Computed values

PBE+D3(BJ) gives 2H-WSe2 (P63/mmc) (-1% biaxial strain in the (0001) plane) a strain normal to the (0001) plane of 0.402 %. PBEsol gives manganese diboride (P6/mmm) (biaxially strained by +0.75% in the (0001) plane) a strain normal to the (0001) plane of -0.593 %. PBEsol gives Ge3Sn (P-3m1) (-1.6% biaxial strain in the (0001) plane) a strain normal to the (0001) plane of 0.617 %. r²SCAN gives the titanium vanadium aluminum carbide Ti3VAl2C2 (P3m1) (biaxially strained by +1% in the (0001) plane) a strain normal to the (0001) plane of -0.568 %. rev-vdW-DF2 predicts that Ga2AsBr (R3m) (biaxially strained by -0.5% in the (0001) plane) has a strain normal to the (0001) plane of 0.341 %. PBE predicts that wurtzite magnesium telluride (biaxially strained by +1% in the (0001) plane) has a strain normal to the (0001) plane of -0.827 %. PBE gives ordered CdSe0.5Te0.5 (P3m1) (biaxially strained by -1.5% in the (0001) plane) a strain normal to the (0001) plane of 1.167 %. PBEsol gives ordered Ga0.5Al0.5N (P3m1) (biaxially strained by -3% in the (0001) plane) a strain normal to the (0001) plane of 1.546 %.